Cr2Ag2SiS6 (C2/m), (010) face, 15.4 Å thick layer / MS1 (remark: not the ground state) / largest spin moment on one atom: 2.937 μB
NdNaSe2 (R-3m) / DFT (PBEsol) / largest spin moment on one atom: 3.066 μB
VMg2Br6 (C2/m), sheet, N = 2 layers / rev-vdW-DF2 / largest spin moment on one atom: 2.617 μB
AgCr2S4 (C2/m), (001) face, 5.3 Å thick layer / DFT (PBEsol) (remark: doubtful) / largest spin moment on one atom: 0.226 μB
Cu2Li2TeO6 (C2/m) / DFT (PBEsol) / largest spin moment on one atom: 0.551 μB
VAgBaTe3 (P21/m), (010) face, 8.5 Å thick layer / DFT (PBEsol) / largest spin moment on one atom: 2.250 μB
HfNb2TiO8 (C2) / HSE03 / largest spin moment on one atom: 0.748 μB
AlCoAg2S4 (C2) / hybrid DFT (HSE06) / largest spin moment on one atom: 2.400 μB
MoKCs2BrCl5 (I4mm) / DD-r2SCANH / largest spin moment on one atom: 2.581 μB
Cr4GeC2As (P-6m2) / DFT (PBEsol) / largest spin moment on one atom: 0.448 μB / spin polarisation near the Fermi level: 7.95 %
WCo2Ni (I-4m2), (100) surface, 3.5 Å film / DFT (PBEsol) (remark: doubtful: this method may have relaxed the cell to another structure than the given one) / largest spin moment on one atom: 1.308 μB
CrLaF6 (Fm-3m) / optPBE-vdW / largest spin moment on one atom: 2.796 μB